First-principles data

formula, symmetry, system, method, result, lab value
Li2HfWN4, Pc, -, DFT-r2SCAN, calculated minimum direct energy gap 2.54 eV, -
LiAg2AsTeS3, Pmn21, -, DFT-HSE06, calculated Eg 1.35 eV, -
(211)-oriented AgTe3 surface, Im-3m, -, r2SCAN+rVV10, workfunction 4.81 eV, -
Cd2AuAlS4, I-42m, -, DFT-HSE06, calculated minimum direct energy gap 1.83 eV, -
CoAl(BO3)2, P21/c, -, DFT-r2SCAN, ε∞ (r2SCAN) 4.53, -
Li3Ti2O5, C2/m, -, r2SCAN+U, compression modulus 131 GPa, -
Li2In3Sn3, P-3m1, -, DFT-r2SCAN, crystal density 5.32 g/cm³; energy relative to competing phases 17 meV per atom; crystal binding energy relative to isolated atoms 2.71 eV per atom; density of states at the Fermi level 0.28 per eV per atom, -
Nb2ON2F, I4/mmm, -, "r2SCAN, from the optical spectrum", intraband plasma frequency 4.71 eV, -
(311)-oriented Sc8O7N surface, Fm-3m, -, DFT-r2SCAN, surface energy 1.37 J m-2, -
Cs2PbSi, Ibca, -, DFT-HSE06, magnetic moment per atom 0.00 μB/atom, -
Cu3Ni2VO6, C2/m, -, DFT-r2SCAN, formation enthalpy -1.31 eV per atom, -
Pa3Rh3Sb4, Imm2, -, DFT-r2SCAN, magnetic moment per atom 0.00 μB/atom, -
BeNiO2, P3m1, -, r2SCAN+U, magnetic moment per atom 0.00 μB/atom, -
CaCo2SiO6, C2/m, -, r2SCAN+rVV10, compression modulus 144 GPa, -
thallium bismuth sulfide, R-3m, -, DFT-HSE06, calculated minimum direct energy gap 0.93 eV, band gap 0.4 eV
Ca2HgSb2, Cmc21, -, r2SCAN+rVV10, calculated Eg 0.34 eV, -
SrSnO2, C2/c, -, DFT-HSE06, valence-band Nv*K* at the HSE06 level 1.9; HSE06 hole effective mass along the lightest direction 0.57 m₀; mh* in the heaviest direction (HSE06) 1.12 m₀; min[E_VB1(k) − E_VB2(k)] for the top two valence bands near the VBM (HSE06) 0.21 eV; assured p-type complexity factor at the HSE06 level 1.9; assured hole density-of-states effective mass (HSE06) 1.13 m₀, -
MgVO2, P4/mmm, "temperature: 300, mass of: Mg, mass: 50.9", "Boltzmann equation in r2SCAN+U, with Mg's mass set to 50.9", "average frequency-normalised phonon broadening at 300 K from Boltzmann transport in r2SCAN+U with a modified mass for one element 1.24 %; relative coherence contribution to the lattice thermal conductivity at 300 K (BTE, r2SCAN+U, mass of one element modified) 0.66 %; 4ph share of the total scattering rate of heat-carrying phonons at 300 K (r2SCAN+U phonon BTE, mass substitution on one element) 7.6 %; κ-weighted median phonon MFP at 300 K with mass substitution on one element (Boltzmann transport, r2SCAN with Hubbard U) 67.2 nm", -
Si3As4, C2/m, temperature: 300, "Boltzmann equation in PET-MAD, on a structure that the potential relaxed and DFT didn't", "average lattice thermal conductivity at 300 K from the Boltzmann transport equation with a machine-learned potential 16.00 W m-1 K-1; lattice contribution to the thermal conductivity at 300 K, maximum over all directions (Boltzmann transport, machine-learnt potential) 33.03 W m-1 K-1; lowest directional lattice thermal conductivity at 300 K from the Boltzmann transport equation with a machine-learning interatomic potential 3.89 W m-1 K-1; κL,max/κL,min at 300 K (MLIP, BTE) 8.49; MLIP-BTE average κ_lat at 300 K with no isotope scattering 16.07 W m-1 K-1; MLIP-predicted mean relative line width of the phonon modes at 300 K from the Peierls-Boltzmann equation 0.52 %", -
Tl3TaS2, R3m, -, "r2SCAN+rVV10, from the optical spectrum", intraband plasma frequency 5.63 eV, -
Li2LaScMg2Sb4, P-3m1, "temperature: 300, bands: hse06, doping: 20", r2SCAN's bands fitted to HSE06's (with spin-orbit coupling), "Eg used (HSE06+SOC, < 0 for band overlap) 0.04 eV", -
Sr7CaIr2O12, R32, -, "r2SCAN with the gap of HSE06, with independent particles", film k at 365 nm 0.15; refractive index n of the film at 365 nm 2.26, -
Ag3AuIn2Ga2Te8, P-4, -, "AMSET without the carriers' screening of phonons (r2SCAN's bands fitted to HSE06's, with spin-orbit coupling)", "hole mobility at 900 K (AMSET) 30 cm² V⁻¹ s⁻¹; AMSET power factor S²σ at optimal hole doping at 900 K 16.7 μW/(cm K²); Seebeck coefficient calculated with AMSET at 900 K and a hole concentration of 10¹⁹ cm⁻³ 397 μV K⁻¹; figure of merit zT at 900 K and optimal hole doping, using an assumed value of κl 0.97; second-best-axis μp at 900 K computed with AMSET 29 cm² V⁻¹ s⁻¹; Fröhlich scattering rate for holes in the pristine material at 900 K 95.5 per ps", -
InAlP2, P-42c, -, TASK, calculated min. direct gap minus Eg (TASK mGGA) 0.00 eV, -